Relaxed structures from a DFT study of these cases:
- C on O's site with added H near the interface of amorphous SiO2 on amorphous InGaZnO4
- C on O's site near the interface of amorphous SiO2 on amorphous InGaZnO4

They can include metastable forms and reference structures, such as a clean host or a free molecule. Learned potentials proposed many of the starting structures, and made any amorphous part.

A periodic cell (CGa20HIn20O149Si35Zn20, charge +2, net moment 1 μB), relaxed in r2SCAN:
246
Lattice="11 0 0 0 11 0 0 0 26.3236" pbc="T T T"
O 7.483 9.511 0.074
O 6.784 1.623 0.157
Si 9.151 9.859 0.211
O 4.674 10.084 0.18
Zn 0.48 5.712 0.418
O 4.745 3.391 0.458
O 1.662 7.351 0.542
Ga 6.319 10.944 0.613
Zn 8.747 2.048 0.715
O 2.103 2.415 0.695
O 9.594 5.971 0.758
O 2.01 10.321 0.777
In 5.379 5.356 0.888
O 10.122 8.818 0.999
O 9.066 0.196 1.144
H 6.708 7.699 1.431
Zn 2.474 3.871 1.921
Ga 1.022 8.701 1.861
C 6.325 6.916 2.118
In 1.876 0.935 2.211
O 8.835 3.239 2.222
O 0.776 4.736 2.189
In 9.127 7.302 2.168
Zn 4.538 9.328 2.316
O 6.26 10.594 2.387
O 3.946 5.004 2.529
O 2.747 8.414 2.821
Ga 10.483 3.576 2.922
O 7.336 6.419 2.916
Zn 8.202 10.687 2.916
O 5.378 7.59 2.955
O 0.289 1.932 3.164
O 0.036 7.455 3.153
O 0.791 10.186 3.155
O 3.567 10.924 3.178
O 5.851 2.414 3.262
Zn 3.554 6.737 3.407
O 8.543 8.905 3.442
O 2.951 2.689 3.592
Zn 7.719 2.671 3.653
Ga 4.585 3.639 3.661
Zn 0.724 5.823 4.037
In 5.359 0.559 4.145
Ga 2.365 9.821 4.148
O 8.502 0.921 4.371
Zn 6.92 8.208 4.456
O 10.244 4.525 4.552
In 10.696 0.622 4.701
O 2.455 6.112 4.894
In 10.002 8.288 4.888
O 5.773 9.697 4.947
O 1.833 0.464 5.333
O 4.784 4.444 5.328
Ga 2.69 2.082 5.358
O 8.301 7.183 5.455
O 7.383 3.273 5.555
In 8.242 5.183 5.65
O 2.821 8.919 5.683
O 4.44 1.605 5.809
O 10.772 9.877 5.873
O 0.17 6.945 6.102
O 1.948 3.545 6.327
Zn 10.891 3.732 6.341
Ga 3.246 4.978 6.271
O 10.291 1.876 6.384
Zn 4.782 8.95 6.396
In 8.174 1.401 6.503
Ga 1.921 7.478 6.469
Ga 5.731 3.515 6.716
O 6.179 7.861 7.177
O 9.525 4.911 7.328
In 1.978 10.441 7.271
O 8.203 10.486 7.344
O 3.074 6.383 7.423
O 6.227 1.793 7.572
O 6.741 4.928 7.573
Ga 4.546 0.944 7.724
Ga 10.23 6.648 7.714
Zn 10.056 9.853 7.71
O 4.163 10.134 7.779
O 2.742 1.347 7.938
O 4.133 3.875 7.856
Ga 7.513 8.866 7.911
O 1.531 8.54 8.078
O 9.23 8.105 8.19
Ga 2.425 3.078 8.398
Zn 10.483 1.677 8.476
O 8.593 2.287 8.49
Zn 5.77 6.604 8.567
O 0.373 10.972 8.562
Ga 8.019 4.08 8.68
O 0.591 3.281 8.787
O 0.498 6.109 8.914
Ga 6.812 1.526 9.44
In 2.357 7.026 9.422
O 4.362 7.684 9.589
O 6.904 9.217 9.64
O 5.017 0.808 9.686
Ga 10.826 4.636 9.794
O 6.646 3.364 9.905
Zn 4.833 4.094 9.866
In 4.808 9.662 9.903
O 8.997 4.987 9.966
Zn 0.936 9.742 10.124
O 3.113 3.049 10.195
O 6.33 6.175 10.472
O 3.546 5.549 10.583
O 2.858 10.199 10.807
O 7.667 0.776 10.866
O 10.31 10.448 10.923
In 8.371 9.727 11.015
In 3.141 1.201 11.072
O 1.403 8.07 11.096
Ga 7.973 5.908 11.281
O 0.573 5.01 11.425
Ga 4.794 6.765 11.376
O 9.779 2.611 11.453
Zn 2.397 4.29 11.543
O 8.991 7.377 11.701
Ga 10.581 0.996 11.923
In 7.742 2.681 11.887
O 1.28 1.711 12.024
O 4.8 8.578 12.058
O 5.685 2.548 12.334
In 0.163 6.978 12.39
O 7.613 4.681 12.605
Zn 10.567 3.913 12.701
In 2.712 8.997 12.782
O 7.616 9.553 12.938
O 3.6 1.162 13.124
O 4.586 5.786 13.095
O 2.204 6.919 13.386
O 9.926 0.137 13.482
O 2.491 4.212 13.474
Si 5.119 1.589 13.556
Zn 8.541 7.949 13.612
Ga 5.771 9.252 13.572
O 5.936 0.188 13.677
O 10.213 5.588 13.681
O 10.437 8.467 13.733
O 1.379 10.254 13.774
Zn 7.911 0.246 13.935
In 5.97 4.28 13.926
Si 3.127 5.677 13.907
In 1.904 2.105 14.06
O 8.213 2.168 14.061
O 10.851 2.749 14.203
Si 10.853 9.965 14.191
O 6.615 7.755 14.367
O 4.067 9.249 14.523
O 5.144 2.587 14.796
Si 9.457 2.624 15.036
Si 9.744 5.538 15.23
O 8.636 6.733 15.437
O 3.418 5.705 15.491
O 9.082 4.108 15.579
O 6.367 5.332 15.576
Si 6.976 6.781 15.627
O 10.404 10.102 15.759
O 2.085 2.087 16.035
Si 4.021 9.72 16.096
O 0.023 5.786 16.163
O 9.704 1.619 16.273
O 5.38 10.579 16.273
O 7.902 10.81 16.426
O 2.732 10.581 16.513
Si 9.508 0.069 16.691
O 4.363 3.746 17.012
Si 3.57 5.128 17.003
O 6.592 7.491 17.018
O 4.136 8.474 17.107
Si 6.506 0.194 17.229
Si 2.454 1.051 17.184
O 6.302 1.79 17.378
O 2.072 4.965 17.614
Si 0.577 5.568 17.652
Si 4.962 2.561 17.905
Si 5.201 7.514 17.853
O 3.785 1.454 18.043
O 4.44 6.106 17.963
O 9.884 10.824 18.233
O 1.249 0.961 18.261
O 0.604 7.041 18.329
O 10.585 4.604 18.505
O 6.468 10.519 18.7
Si 10.898 0.763 19.096
O 10.052 2.128 19.334
O 5.392 3.207 19.339
O 5.678 8.055 19.307
O 2.634 8.094 19.695
Si 10.36 3.639 19.778
Si 1.157 7.425 19.78
Si 5.879 9.568 19.859
O 3.149 4.222 20.292
O 4.392 9.97 20.391
O 0.262 0.101 20.521
O 0.173 8.474 20.517
Si 4.714 3.975 20.564
O 0.701 3.54 20.669
O 9.169 4.226 20.748
O 1.26 6.09 20.683
O 5.35 5.444 20.871
Si 3.361 8.852 20.934
Si 1.801 4.627 21.059
O 6.824 9.612 21.164
Si 0.622 9.784 21.366
O 4.091 7.697 21.849
O 2.197 9.63 21.75
O 4.874 3.089 21.909
Si 5.068 6.434 22.108
O 6.133 0.873 22.335
Si 8.826 3.993 22.302
O 7.456 3.184 22.497
O 6.523 7.006 22.546
Si 6.755 10.408 22.58
O 2.025 4.623 22.655
Si 6.053 2.41 22.762
O 10.838 9.839 22.764
O 10.082 3.29 23.031
O 8.303 10.647 23.011
O 8.614 5.422 23.178
O 8.916 8.094 23.198
O 4.443 5.545 23.355
Si 7.876 6.886 23.39
Si 9.44 9.623 23.485
O 5.929 9.651 23.74
Si 2.996 4.971 23.869
O 5.662 2.537 24.326
Si 10.64 3.231 24.557
O 0.856 2.178 24.698
O 2.391 6.225 24.728
O 3.027 3.62 24.788
O 7.441 6.859 24.971
O 9.722 9.954 25.047
O 10.964 4.739 25.096
O 2.846 8.972 25.05
O 3.076 0.817 25.177
In 5.952 8.36 25.261
Si 2.322 2.275 25.396
O 9.316 2.874 25.444
In 8.735 5.027 25.543
Si 2.811 7.455 25.687
Si 5.975 2.92 25.853
Si 3.107 10.353 25.899
O 6.899 4.265 25.976
O 4.398 7.183 26.117

A periodic cell (CGa20HIn20O149Si35Zn20, charge -1), relaxed in r2SCAN:
246
Lattice="11 0 0 0 11 0 0 0 26.3236" pbc="T T T"
O 7.75 10.312 0.049
Si 9.381 10.175 0.127
O 6.728 2.029 0.304
O 1.329 7.553 0.423
O 10.015 0.63 0.545
Zn 8.774 2.17 0.529
Ga 6.285 0.292 0.584
O 1.855 2.577 0.648
O 4.526 3.673 0.555
Zn 0.34 5.797 0.597
O 2.118 10.538 0.78
In 5.299 5.956 1.013
O 9.449 6.069 1.067
O 9.895 9.099 1.239
C 6.342 7.857 1.394
In 0.912 0.919 1.628
Zn 3.014 3.657 1.923
In 8.431 7.629 1.997
Ga 0.709 8.564 1.992
O 8.978 3.124 2.181
O 0.942 4.762 2.213
O 6.638 0.264 2.435
Zn 5.158 8.872 2.628
H 7.172 10.476 2.628
O 4.224 5.248 2.708
Ga 10.58 3.655 2.879
O 2.334 8.193 2.908
O 10.629 7.42 3.126
O 0.724 10.25 3.074
O 4.016 10.374 3.162
O 0.333 2.019 3.283
O 6.036 2.8 3.25
Zn 7.83 2.186 3.404
O 3.201 2.356 3.358
Zn 3.537 6.861 3.655
In 4.954 1.1 3.809
Ga 5.57 4.482 3.795
O 7.072 5.565 3.945
Zn 0.715 5.94 3.886
Ga 2.419 9.817 3.899
O 8.037 8.706 3.967
O 5.043 7.884 4.388
O 8.57 0.795 4.529
O 10.325 4.499 4.548
In 10.76 0.587 4.71
In 9.884 8.206 4.897
O 2.32 6.096 4.955
Zn 6.795 7.275 4.971
Zn 7.467 10.21 5.013
Ga 2.64 2.225 5.084
O 1.95 0.519 5.237
In 8.405 4.89 5.431
O 5.685 10.788 5.447
O 4.836 4.696 5.486
O 2.658 9.008 5.616
O 4.432 2.058 5.769
O 7.283 3.148 5.765
O 10.776 9.815 5.803
O 8.586 6.904 5.987
Zn 4.746 8.957 5.996
O 0.163 7.011 6.128
O 1.948 3.536 6.206
Ga 3.185 4.994 6.262
O 10.343 1.864 6.379
Zn 10.977 3.706 6.351
Ga 1.89 7.524 6.44
In 8.198 1.458 6.613
Ga 5.622 3.487 6.74
Ga 4.756 0.678 7.03
O 6.207 7.838 6.997
O 8.189 10.303 6.964
In 2.029 10.468 7.168
O 9.508 4.731 7.342
O 3.036 6.415 7.411
Ga 9.993 6.608 7.534
Zn 10.114 9.783 7.63
O 4.269 9.991 7.635
O 6.191 1.606 7.75
O 6.607 4.851 7.76
Ga 7.525 8.782 7.845
O 3.007 1.193 7.908
O 4.058 3.914 7.897
O 1.591 8.61 8.146
O 9.235 8.154 8.339
Zn 10.548 1.695 8.44
Ga 2.56 2.875 8.4
Zn 5.699 6.537 8.412
O 8.665 2.228 8.533
O 0.383 10.981 8.454
O 0.729 3.248 8.744
Ga 7.991 3.972 8.655
O 0.361 6.155 8.797
In 2.31 6.929 9.361
O 4.377 7.587 9.53
O 6.879 9.281 9.494
Ga 6.577 1.36 9.601
Ga 10.835 4.633 9.639
In 4.715 9.584 9.732
Zn 4.855 4.069 9.812
O 6.628 3.231 9.956
O 8.989 4.84 9.975
Zn 0.973 9.605 9.954
O 5.013 0.568 10.158
O 3.182 2.926 10.225
O 6.342 6.139 10.447
O 3.534 5.492 10.561
O 2.781 10.072 10.796
O 10.359 10.309 10.831
O 7.748 0.708 10.88
In 8.405 9.611 10.852
In 3.19 1.064 11.106
O 1.406 7.934 11.059
Ga 7.977 5.838 11.225
O 0.591 4.93 11.31
Ga 4.798 6.7 11.322
O 9.845 2.494 11.41
Zn 2.408 4.194 11.485
O 9.008 7.301 11.634
Ga 10.63 0.864 11.816
In 7.809 2.678 11.795
O 1.317 1.586 12.022
O 4.766 8.464 12.063
In 0.158 6.874 12.317
O 5.775 2.502 12.41
Zn 10.646 3.805 12.604
O 7.646 4.646 12.592
In 2.701 8.894 12.72
O 7.578 9.45 12.755
O 4.602 5.703 13.076
O 3.648 1.116 13.176
O 9.957 0.029 13.386
O 2.494 4.149 13.44
O 2.207 6.841 13.382
Zn 8.527 7.902 13.519
Ga 5.77 9.196 13.514
Zn 7.946 0.208 13.581
Si 5.173 1.532 13.601
O 10.24 5.477 13.61
O 5.984 0.118 13.689
O 10.421 8.361 13.681
O 1.387 10.115 13.783
In 6.006 4.215 13.907
Si 3.145 5.607 13.881
In 1.939 2.056 14.038
O 8.267 2.092 13.975
Si 10.846 9.855 14.138
O 10.897 2.691 14.163
O 6.687 7.783 14.408
O 4.106 9.229 14.521
O 5.191 2.53 14.846
Si 9.49 2.54 14.963
Si 9.774 5.445 15.159
O 8.678 6.64 15.404
O 9.103 4.021 15.522
O 6.365 5.326 15.539
O 3.438 5.646 15.474
Si 7.03 6.748 15.627
O 10.337 9.999 15.688
O 2.129 2.068 16.017
O 0.072 5.691 16.076
Si 4.079 9.725 16.08
O 9.738 1.533 16.198
O 5.383 10.652 16.299
O 2.763 10.552 16.504
O 7.896 10.774 16.519
Si 9.502 10.997 16.644
Si 3.608 5.15 17.012
O 4.394 3.764 17.072
O 6.685 7.427 17.052
O 4.254 8.497 17.106
Si 2.501 1.03 17.161
Si 6.518 0.222 17.275
O 6.339 1.825 17.439
O 2.105 5.017 17.628
Si 0.582 5.555 17.591
Si 5.292 7.533 17.881
O 3.817 1.44 18.033
Si 4.979 2.567 17.956
O 4.481 6.144 17.96
O 1.302 0.943 18.24
O 0.529 7.051 18.224
O 9.966 10.756 18.164
O 10.581 4.588 18.425
O 6.461 10.571 18.758
Si 10.925 0.743 19.023
O 10.069 2.105 19.195
O 5.757 8.108 19.335
O 5.347 3.167 19.423
O 2.558 8.151 19.561
Si 10.314 3.612 19.688
Si 1.102 7.444 19.672
Si 5.859 9.636 19.923
O 4.318 9.988 20.305
O 3.094 4.132 20.373
O 0.118 8.477 20.435
O 0.239 0.114 20.466
O 1.257 6.091 20.53
O 0.624 3.561 20.624
O 9.053 4.123 20.585
Si 4.662 3.917 20.664
Si 3.289 8.863 20.829
O 5.273 5.4 20.923
Si 1.726 4.64 21.043
Si 0.569 9.783 21.301
O 6.694 9.822 21.288
O 3.993 7.694 21.708
O 2.141 9.629 21.667
O 4.843 3.017 21.993
Si 4.968 6.466 22.106
Si 8.722 4.049 22.17
O 7.426 3.132 22.447
O 6.4 7.073 22.494
O 1.857 4.748 22.636
O 10.795 9.869 22.689
O 8.475 5.519 22.819
Si 6.729 10.421 22.819
O 6.047 0.89 22.878
O 10.037 3.504 22.931
O 8.86 8.131 22.899
Si 6.023 2.494 22.963
O 8.31 10.677 23.147
Si 7.819 6.945 23.226
O 4.272 5.642 23.338
Si 9.429 9.556 23.446
Si 2.784 5.207 23.87
O 6.069 9.43 23.884
O 5.679 2.987 24.465
Si 10.455 3.514 24.498
O 2.143 6.546 24.533
O 0.639 2.427 24.674
O 2.81 3.881 24.826
O 7.598 6.928 24.832
O 9.823 9.577 25.013
O 2.893 1.065 25.066
O 10.772 4.983 25.145
O 2.804 9.204 25.078
O 9.043 3.189 25.275
Si 2.119 2.493 25.364
In 8.605 5.298 25.73
Si 2.577 7.668 25.65
In 6.107 8.498 25.675
Si 3.134 10.624 25.864
Si 5.843 3.302 26.047
O 4.051 7.2 26.134
O 6.713 4.664 26.286
O 4.741 10.561 26.284

A periodic cell (CGa20HIn20O149Si35Zn20, charge -1), relaxed in r2SCAN:
246
Lattice="11 0 0 0 11 0 0 0 26.3236" pbc="T T T"
Si 9.373 10.185 0.115
O 7.7 10.178 0.159
O 4.66 10.397 0.179
O 6.727 1.931 0.416
O 9.922 0.625 0.474
O 1.479 7.519 0.48
Zn 8.834 2.134 0.609
O 4.646 3.753 0.592
Zn 0.498 5.791 0.573
Ga 6.259 0.197 0.737
O 2.099 2.557 0.746
O 2.006 10.46 0.823
In 5.387 5.817 0.915
O 9.645 5.951 1.123
C 6.654 7.523 1.23
O 10.034 9.098 1.16
In 8.707 7.597 1.918
Ga 0.897 8.795 1.862
Zn 2.998 3.911 1.987
H 6.137 8.097 2.013
In 1.823 1.053 2.202
O 9.027 3.243 2.183
O 1.075 4.767 2.227
O 6.05 10.847 2.514
Zn 4.548 9.456 2.612
O 4.242 5.405 2.707
O 2.666 8.501 2.814
Ga 10.657 3.683 2.865
O 10.93 7.554 3.103
O 5.998 2.898 3.2
O 0.698 10.307 3.168
O 3.471 10.976 3.314
O 0.434 2.098 3.38
O 3.136 2.562 3.445
Zn 7.847 2.522 3.489
Zn 3.655 7.035 3.702
Ga 5.526 4.568 3.795
O 8.187 8.607 3.775
Zn 0.793 5.975 3.874
Zn 7.385 10.324 3.877
In 5.011 1.246 3.991
O 6.98 5.674 4.02
Ga 2.224 9.875 4.144
O 5.103 8.293 4.225
O 8.548 0.864 4.255
O 10.326 4.598 4.508
In 10.631 0.648 4.675
In 9.966 8.232 4.842
O 2.405 6.207 4.936
Zn 6.822 7.474 4.866
Ga 2.543 2.257 5.165
O 6.141 10.946 5.295
O 1.745 0.612 5.408
In 8.371 4.986 5.435
O 4.743 4.611 5.469
O 7.28 3.178 5.617
O 2.64 9.058 5.705
O 10.616 9.889 5.826
O 4.247 1.932 5.923
O 8.613 6.998 5.948
Zn 5.006 9.357 5.934
O 0.2 7.043 6.135
O 10.102 1.904 6.323
O 1.855 3.604 6.275
Zn 10.857 3.697 6.29
Ga 3.134 5.024 6.268
In 7.901 1.257 6.361
Ga 1.908 7.563 6.505
Ga 5.618 3.524 6.733
O 6.193 7.964 6.914
In 1.963 10.525 7.243
O 9.454 4.786 7.326
O 3.029 6.422 7.443
Ga 9.984 6.666 7.515
O 8.147 10.516 7.475
Ga 4.499 0.982 7.639
O 6.122 1.848 7.631
O 4.239 10.163 7.563
O 6.584 4.928 7.673
Zn 10.019 9.873 7.681
O 4 3.934 7.921
Ga 7.508 8.829 7.864
O 2.749 1.282 8.221
O 1.592 8.653 8.193
Zn 10.368 1.705 8.334
Zn 5.623 6.611 8.314
O 9.209 8.164 8.344
O 0.315 0.036 8.49
O 8.485 2.224 8.463
Ga 2.405 3.058 8.463
Ga 7.96 4.032 8.601
O 0.575 3.27 8.771
O 0.345 6.194 8.797
Ga 6.823 1.46 9.412
In 2.28 6.975 9.396
O 4.359 7.625 9.484
Ga 10.769 4.695 9.65
O 6.824 9.076 9.579
O 5.039 0.708 9.7
In 4.749 9.613 9.699
Zn 4.853 4.127 9.833
O 6.628 3.295 9.935
O 8.936 4.886 9.947
Zn 0.941 9.65 9.97
O 3.15 3.048 10.262
O 6.261 6.071 10.439
O 3.456 5.578 10.586
O 2.851 10.114 10.737
O 10.317 10.298 10.849
O 7.685 0.683 10.855
In 8.368 9.592 10.851
In 3.165 1.125 10.951
O 1.392 8.006 11.097
Ga 7.912 5.836 11.22
O 0.53 4.97 11.322
Ga 4.768 6.732 11.311
O 9.778 2.508 11.411
Zn 2.361 4.273 11.53
O 8.962 7.285 11.649
Ga 10.581 0.881 11.789
In 7.747 2.669 11.791
O 1.281 1.577 11.944
O 4.755 8.486 12.045
In 0.142 6.896 12.336
O 5.725 2.498 12.356
Zn 10.576 3.825 12.605
O 7.617 4.639 12.597
In 2.699 8.929 12.716
O 7.572 9.459 12.782
O 3.615 1.099 13.044
O 4.568 5.708 13.077
O 9.935 0.054 13.383
O 2.188 6.862 13.396
Si 5.117 1.523 13.535
O 2.45 4.163 13.462
Zn 8.513 7.892 13.528
Ga 5.765 9.188 13.51
Zn 7.918 0.211 13.609
O 10.242 5.489 13.641
O 5.941 0.12 13.654
O 10.405 8.384 13.671
O 1.373 10.154 13.758
In 5.956 4.209 13.89
Si 3.116 5.617 13.895
In 1.905 2.013 13.964
O 8.223 2.09 13.992
O 10.865 2.675 14.137
Si 10.832 9.881 14.12
O 6.664 7.752 14.391
O 4.098 9.208 14.51
O 5.105 2.517 14.784
Si 9.469 2.528 14.961
Si 9.764 5.438 15.184
O 8.663 6.633 15.412
O 9.095 4.009 15.528
O 6.358 5.295 15.528
O 3.424 5.645 15.486
Si 7.011 6.723 15.614
O 10.347 10.007 15.676
O 2.142 2.026 15.943
O 0.044 5.675 16.128
Si 4.075 9.689 16.074
O 9.722 1.525 16.201
O 5.394 10.596 16.29
O 2.763 10.522 16.484
O 7.901 10.746 16.522
Si 9.506 10.985 16.645
Si 3.6 5.116 17.011
O 6.658 7.403 17.035
Si 2.5 1.011 17.111
O 4.409 3.742 17.057
O 4.226 8.459 17.099
Si 6.516 0.185 17.271
O 6.33 1.789 17.416
O 2.102 4.95 17.63
Si 0.581 5.497 17.629
Si 4.978 2.539 17.944
Si 5.27 7.498 17.872
O 3.807 1.423 17.999
O 4.465 6.108 17.966
O 1.297 0.934 18.182
O 9.978 10.713 18.158
O 0.549 6.98 18.291
O 10.6 4.515 18.469
O 6.448 10.543 18.759
Si 10.96 0.68 19.015
O 10.097 2.027 19.233
O 5.749 8.068 19.319
O 5.353 3.126 19.416
O 2.591 8.05 19.63
Si 10.355 3.529 19.73
Si 1.123 7.365 19.739
Si 5.855 9.589 19.915
O 4.319 9.934 20.317
O 0.338 0.031 20.433
O 3.136 4.107 20.405
O 0.149 8.41 20.494
O 9.097 4.007 20.641
O 1.256 6.016 20.608
O 0.676 3.478 20.652
Si 4.708 3.886 20.674
O 5.33 5.367 20.926
Si 3.329 8.79 20.878
Si 1.761 4.568 21.091
Si 0.617 9.728 21.329
O 6.698 9.728 21.277
O 2.18 9.546 21.724
O 4.075 7.65 21.763
O 4.908 3.003 22.011
Si 5.037 6.403 22.141
Si 8.8 3.96 22.233
O 7.478 3.092 22.556
O 6.47 6.98 22.572
O 1.91 4.655 22.686
O 10.83 9.873 22.706
O 6.058 0.833 22.793
O 8.602 5.467 22.802
O 8.902 8.106 22.825
Si 6.755 10.374 22.785
Si 6.059 2.427 22.987
O 10.114 3.403 22.992
O 8.336 10.656 23.063
Si 7.937 6.877 23.217
O 4.335 5.555 23.355
Si 9.438 9.532 23.409
Si 2.861 5.1 23.905
O 6.121 9.424 23.908
O 5.676 2.795 24.517
Si 10.54 3.441 24.562
O 2.247 6.435 24.606
O 0.722 2.365 24.791
O 7.794 6.885 24.831
O 2.911 3.775 24.855
O 9.715 9.52 24.99
O 2.796 9.137 25.093
O 2.944 0.964 25.159
O 10.89 4.927 25.16
O 9.128 3.159 25.339
Si 2.207 2.412 25.452
Si 2.688 7.597 25.672
In 6.336 8.442 25.652
In 8.733 5.242 25.785
Si 3.098 10.514 25.934
Si 5.921 3.212 26.067
O 6.839 4.548 26.164
O 4.172 7.204 26.166

A periodic cell (CGa20HIn20O149Si35Zn20, charge -1), relaxed in r2SCAN:
246
Lattice="11 0 0 0 11 0 0 0 26.3236" pbc="T T T"
O 6.869 4.561 0.018
Si 9.448 10.158 0.135
O 7.719 10.15 0.318
O 9.889 0.641 0.372
O 6.705 1.926 0.395
O 1.402 7.501 0.425
Zn 8.838 2.178 0.603
O 4.629 3.789 0.593
Zn 0.435 5.75 0.566
O 2.13 2.526 0.744
H 7.393 9.233 0.688
Ga 6.144 0.244 0.777
O 2.059 10.477 0.787
In 5.452 5.907 0.993
O 9.56 5.98 1.019
C 6.555 7.809 1.188
O 10.008 9.086 1.219
Ga 0.815 8.659 1.94
Zn 3.033 3.88 1.971
In 8.627 7.515 1.976
In 1.93 0.989 2.232
O 9.054 3.223 2.203
O 1.071 4.755 2.199
O 6.166 10.834 2.541
Zn 5.617 8.834 2.589
O 4.325 5.369 2.718
O 2.466 8.211 2.837
Ga 10.711 3.614 2.865
O 10.761 7.425 3.095
O 6.018 2.803 3.226
O 0.766 10.204 3.203
O 0.455 2.009 3.305
O 3.519 10.907 3.259
Zn 7.876 2.47 3.499
O 3.169 2.562 3.467
Zn 3.679 6.971 3.692
Ga 5.585 4.488 3.809
O 8.136 8.561 3.818
Zn 0.815 5.952 3.883
In 5.025 1.117 4.003
O 7.047 5.619 3.984
Ga 2.408 9.671 3.981
Zn 7.512 10.348 3.966
O 8.636 0.866 4.305
O 5.135 8.161 4.341
O 10.405 4.52 4.52
In 10.741 0.614 4.698
O 2.428 6.154 4.946
In 9.966 8.218 4.857
Zn 6.856 7.359 5.015
Ga 2.626 2.262 5.201
O 6.193 10.877 5.326
In 8.46 4.918 5.407
O 1.764 0.683 5.477
O 4.807 4.6 5.48
O 7.331 3.154 5.626
O 2.689 9.062 5.678
O 10.559 9.878 5.848
O 4.325 1.909 5.944
O 8.655 6.926 5.947
Zn 5.035 9.327 5.975
O 0.237 7.044 6.123
O 10.159 1.885 6.35
O 1.931 3.598 6.338
Zn 10.934 3.666 6.332
Ga 3.199 5.026 6.287
In 7.992 1.259 6.409
Ga 1.953 7.565 6.486
Ga 5.672 3.501 6.748
O 6.25 7.945 6.971
In 2.023 10.528 7.22
O 9.513 4.758 7.332
O 3.088 6.44 7.438
Ga 10.027 6.643 7.508
O 4.279 10.15 7.591
O 8.171 10.539 7.582
Ga 4.561 0.967 7.676
O 6.188 1.831 7.653
O 6.634 4.911 7.686
Zn 10.058 9.866 7.721
O 4.067 3.936 7.938
Ga 7.545 8.835 7.922
O 1.63 8.653 8.167
O 2.811 1.275 8.269
O 9.248 8.142 8.331
Zn 10.434 1.695 8.357
Zn 5.667 6.588 8.355
O 0.378 0.025 8.494
O 8.549 2.218 8.496
Ga 2.458 3.06 8.454
Ga 8.007 4.022 8.612
O 0.625 3.264 8.795
O 0.389 6.183 8.788
Ga 6.891 1.436 9.432
In 2.31 6.985 9.384
O 4.388 7.625 9.499
O 6.859 9.042 9.636
O 5.098 0.694 9.719
Ga 10.802 4.693 9.651
In 4.787 9.606 9.737
O 6.679 3.278 9.948
Zn 4.902 4.118 9.852
O 8.967 4.91 9.948
Zn 0.978 9.659 9.961
O 3.194 3.06 10.271
O 6.26 6.038 10.447
O 3.458 5.589 10.592
O 2.877 10.116 10.747
O 10.34 10.302 10.836
O 7.724 0.675 10.907
In 3.172 1.13 10.927
In 8.403 9.575 10.897
O 1.404 8.015 11.088
Ga 7.925 5.838 11.221
O 0.549 4.98 11.327
Ga 4.772 6.73 11.319
O 9.791 2.528 11.408
Zn 2.38 4.274 11.53
O 8.96 7.298 11.656
Ga 10.585 0.892 11.77
In 7.762 2.686 11.808
O 1.287 1.585 11.93
O 4.768 8.486 12.05
In 0.154 6.905 12.329
O 5.734 2.517 12.364
Zn 10.602 3.832 12.606
O 7.621 4.658 12.611
In 2.701 8.94 12.711
O 7.58 9.448 12.818
O 3.615 1.109 13.03
O 4.565 5.71 13.087
O 9.934 0.064 13.362
O 2.187 6.869 13.397
Si 5.113 1.531 13.529
O 2.444 4.166 13.467
Ga 5.764 9.192 13.52
O 5.936 0.127 13.636
Zn 7.914 0.224 13.581
O 10.24 5.5 13.632
Zn 8.515 7.879 13.555
O 10.411 8.393 13.659
O 1.372 10.172 13.755
In 5.952 4.213 13.895
Si 3.109 5.621 13.898
In 1.904 2.002 13.957
O 8.221 2.098 13.991
O 10.866 2.679 14.138
Si 10.828 9.893 14.105
O 6.637 7.752 14.414
O 4.079 9.214 14.5
O 5.088 2.519 14.785
Si 9.468 2.535 14.957
Si 9.758 5.444 15.171
O 8.651 6.637 15.4
O 9.094 4.016 15.523
O 6.353 5.287 15.543
O 3.411 5.651 15.491
Si 6.997 6.72 15.626
O 10.327 10.015 15.659
O 2.102 2.001 15.945
O 0.034 5.69 16.117
Si 4.054 9.691 16.063
O 9.708 1.531 16.199
O 5.364 10.615 16.257
O 2.734 10.502 16.493
O 7.877 10.752 16.5
Si 9.482 10.989 16.627
Si 3.579 5.127 17.017
Si 2.469 0.993 17.116
O 4.376 3.747 17.074
O 6.66 7.387 17.059
O 4.234 8.463 17.085
Si 6.489 0.196 17.238
O 6.308 1.798 17.387
O 2.078 4.971 17.635
Si 0.554 5.506 17.623
Si 4.953 2.529 17.934
Si 5.261 7.502 17.876
O 3.785 1.409 17.987
O 4.443 6.12 17.972
O 9.945 10.708 18.141
O 1.275 0.916 18.204
O 0.495 6.983 18.295
O 10.57 4.51 18.445
O 6.4 10.552 18.723
Si 10.919 0.67 19.011
O 10.06 2.023 19.223
O 5.717 8.088 19.327
O 5.34 3.077 19.419
O 2.528 8.111 19.597
Si 10.314 3.53 19.707
Si 1.093 7.364 19.733
Si 5.816 9.62 19.897
O 4.282 9.958 20.321
O 0.253 0.004 20.434
O 3.087 3.988 20.372
O 0.105 8.367 20.532
O 0.622 3.481 20.643
O 9.064 4.029 20.621
O 1.306 6.003 20.566
Si 4.663 3.839 20.657
O 5.214 5.353 20.859
Si 3.27 8.823 20.859
Si 1.744 4.536 21.06
O 6.681 9.819 21.239
Si 0.55 9.712 21.34
O 3.997 7.654 21.722
O 2.122 9.566 21.722
O 4.894 3.013 22.026
Si 4.966 6.405 22.063
Si 8.776 3.953 22.213
O 6.428 6.98 22.393
O 7.473 3.054 22.512
O 1.91 4.634 22.651
O 10.748 9.855 22.714
O 8.536 5.443 22.825
Si 6.676 10.38 22.78
O 6.014 0.852 22.883
O 8.847 8.065 22.851
Si 6.049 2.454 23.008
O 10.095 3.407 22.97
Si 7.825 6.86 23.168
O 8.247 10.605 23.158
O 4.312 5.588 23.327
Si 9.372 9.488 23.437
O 5.963 9.361 23.781
Si 2.84 5.106 23.876
O 5.727 2.926 24.524
Si 10.507 3.454 24.545
O 2.191 6.448 24.538
O 0.692 2.395 24.811
O 2.886 3.796 24.847
O 7.537 6.836 24.76
O 9.673 9.446 25.02
O 2.914 0.981 25.088
O 10.843 4.952 25.118
O 2.793 9.129 25.06
O 9.083 3.179 25.308
Si 2.191 2.422 25.448
In 5.878 8.341 25.502
Si 2.603 7.593 25.628
In 8.675 5.29 25.663
Si 3.096 10.538 25.877
Si 5.917 3.257 26.106
O 4.112 7.15 26.084
O 4.716 10.432 26.276
